formula  case  functional  remark  thermochemical threshold at 0 K [eV]
gas-phase dissociative ionization e⁻ + GeF4(thf) → GeF3(thf)⁺ + F + 2 e⁻  thf: tetrahydrofuran  PBE0-D3(BJ)//ωB97X-D3(BJ)  not checked against measurements  11.76
gas-phase dissociative ionization e⁻ + ZnEt2(AsH3) → ZnEt2⁺ + AsH3 + 2 e⁻  -  r2SCAN-D4//ωB97X-D3(BJ)  not checked against measurements  7.92
electron-impact fragmentation of SnCl₂(C₂H₄) gas into the anion SnCl₂⁻ and the cation C₂H₄⁺  -  r2SCAN-D4//ωB97X-D3(BJ)  not checked against measurements  8.87
gas-phase dissociative electron attachment e⁻ + Mo(NMe2) → Mo⁻ + NMe2  -  B2GP-PLYP-D3(BJ)//ωB97X-D3(BJ)  not checked against measurements  1.76
the gas-phase dissociative electron attachment e⁻ + BH2(OSiMe3) → BH2 + OSiMe3⁻  -  r2SCAN-D4//ωB97X-D3(BJ)  not checked against measurements  3.46
dissociative electron ionisation of an isolated GeH₂(OH₂) molecule into GeH(OH₂)⁺, atomic hydrogen and 2 outgoing electrons  -  PBE0-D3(BJ)//ωB97X-D3(BJ)  not checked against measurements  9.38
gas-phase dissociative ionization e⁻ + WCl5(NHMe2) → WCl5 + HNMe2⁺ + 2 e⁻  -  B2GP-PLYP-D3(BJ)//ωB97X-D3(BJ)  not checked against measurements  9.62
gas-phase dissociative ionization e⁻ + GeF4(NCMe) → GeF3(NCMe) + F⁺ + 2 e⁻  NCMe: acetonitrile  ωB97M-V//ωB97X-D3(BJ)  not checked against measurements  22.60
dissociative electron ionisation of an isolated NbO₂(OH) molecule into NbO(OH)⁺, atomic oxygen and 2 outgoing electrons  -  PBE0-D3(BJ)//ωB97X-D3(BJ)  not checked against measurements  13.93
dissociative ionization of gaseous SiH₂(SH) by electron impact to give SiH₂ + SH⁺ + 2 e⁻  -  ωB97M-V//ωB97X-D3(BJ)  not checked against measurements  13.13
the gas-phase dissociative ionization e⁻ + MoCl(OMe) → Mo(OMe)⁺ + Cl + 2 e⁻  -  PBE0-D3(BJ)//ωB97X-D3(BJ)  not checked against measurements  11.45
gas-phase ion-pair formation e⁻ + Zr(MeCp)(OMe) → Zr(MeCp)⁺ + OCH3⁻ + e⁻  -  PBE0-D3(BJ)//ωB97X-D3(BJ)  not checked against measurements  8.93
the gas-phase ion-pair formation e⁻ + HCS → CH⁺ + S⁻ + e⁻  -  CCSD(T)//ωB97X-D3(BJ)  not checked against measurements  14.49
gas-phase dissociative electron attachment e⁻ + allyl → C2H3 + CH2⁻  parent molecule: allyl radical  B2GP-PLYP-D3(BJ)//ωB97X-D3(BJ)  not checked against measurements  4.71
gas-phase dissociative electron attachment e⁻ + BH2(OMe) → BH(OMe)⁻ + H  -  CCSD(T)//ωB97X-D3(BJ)  not checked against measurements  4.28
the gas-phase ion-pair formation e⁻ + AuMe(C2H4) → Au(C2H4)⁺ + CH3⁻ + e⁻  -  ωB97M-V//ωB97X-D3(BJ)  not checked against measurements  9.89
reaction GaF₂(NH₂)(g) + e⁻ → GaF(NH₂)⁻(g) + F(g)  -  B2GP-PLYP-D3(BJ)//ωB97X-D3(BJ)  not checked against measurements  3.39
gas-phase dissociative ionization e⁻ + Ir(thd)(CO) → Ir(thd) + CO⁺ + 2 e⁻  thd: 2,2,6,6-tetramethyl-3,5-heptanedionato  ωB97M-V//ωB97X-D3(BJ)  not checked against measurements  17.13
dissociative electron ionisation of an isolated SiOFBr molecule into SiOF⁺, atomic bromine and 2 outgoing electrons  -  PBE0-D3(BJ)//ωB97X-D3(BJ)  not checked against measurements  13.87
dissociative electron ionisation of an isolated Rh(O)H molecule into RhO⁺, atomic hydrogen and 2 outgoing electrons  -  r2SCAN-D4//ωB97X-D3(BJ)  not checked against measurements  11.54
gas-phase dissociative electron attachment e⁻ + InMe3 → InMe2 + CH3⁻  -  ωB97M-V//ωB97X-D3(BJ)  not checked against measurements  2.68
the gas-phase dissociative ionization e⁻ + ZrCpCl → ZrCp + Cl⁺ + 2 e⁻  -  CCSD(T)//ωB97X-D3(BJ)  not checked against measurements; a ground state's spin is unsure  18.57
gas-phase dissociative electron attachment e⁻ + Zn(CH2tBu)Cl → ZnCl + CH2tBu⁻  -  PBE0-D3(BJ)//ωB97X-D3(BJ)  not checked against measurements  3.01
the gas-phase ion-pair formation e⁻ + Ru(C2H4)(CO) → Ru(CO)⁻ + C2H4⁺ + e⁻  -  PBE0-D3(BJ)//ωB97X-D3(BJ)  not checked against measurements; a ground state's spin is unsure  10.66
gas-phase DEA reaction CBrI₃ + e⁻ → CBrI₂ + I⁻  -  ωB97M-V//ωB97X-D3(BJ)  not checked against measurements  -1.36
the gas-phase dissociative ionization e⁻ + SiMe3(SMe) → SiMe3 + SMe⁺ + 2 e⁻  -  r2SCAN-D4//ωB97X-D3(BJ)  not checked against measurements  12.73
gas-phase DEA reaction MnO(OH) + e⁻ → Mn(OH) + O⁻  -  B2GP-PLYP-D3(BJ)//ωB97X-D3(BJ)  not checked against measurements  2.51
dissociative electron ionisation of an isolated ZrHF molecule into ZrH⁺, atomic fluorine and 2 outgoing electrons  -  CCSD(T)//ωB97X-D3(BJ)  not checked against measurements  13.43
gas-phase DEA reaction FeOCl + e⁻ → FeCl + O⁻  -  CCSD(T)//ωB97X-D3(BJ)  not checked against measurements; some of this molecule's thresholds have a large triples correction; a ground state's spin is unsure  3.41
dissociative electron ionisation of an isolated RuH(CO) molecule into Ru(CO)⁺, atomic hydrogen and 2 outgoing electrons  -  B2GP-PLYP-D3(BJ)//ωB97X-D3(BJ)  not checked against measurements  10.41
gas-phase dissociative ionization e⁻ + MoMe(CO) → Mo(CO)⁺ + CH3 + 2 e⁻  -  r2SCAN-D4//ωB97X-D3(BJ)  not checked against measurements  9.05
dissociative electron capture by NI to give N + I⁻ in the gas phase  -  PBE0-D3(BJ)//ωB97X-D3(BJ)  not checked against measurements  -1.14